Calculations on orthorhombic MnPtNi$_{2}$ intermetallic (Pmm2, #25) (-2.4% biaxial strain parallel to (010)) with DFT-PBE yield a density of electronic states g(E) within roughly 0.2 eV on either side of the Fermi level of 0.882 states/eV per atom, a spin polarization around the Fermi energy of 1.39 %, a maximum local spin moment of 3.346 μB, an elastic strain energy of 12.48 meV atom⁻¹ and a mean in-plane stress (negative in compression) of -7.053 GPa.

With DFT-PBEsol, we obtain for tetragonal Mn$_{2}$CoNi intermetallic (P4/mmm, #123) a density of electronic states g(E) within roughly 0.2 eV on either side of the Fermi level of 0.861 states/eV per atom, a spin polarization around the Fermi energy of 40.52 % and a maximum local spin moment of 3.174 μB.

With rSCAN, we obtain for cubic indium oxide (In$_{2}$O) (Pn$\bar{3}$m, #224) a density of electronic states g(E) within roughly 0.2 eV on either side of the Fermi level of 0.461 states/eV per atom.

Calculations on Pt3Cd3Ge2 (Pmm2) with SCAN (remark: doubtful) yield a density of electronic states g(E) within roughly 0.2 eV on either side of the Fermi level of 0.292 states/eV per atom.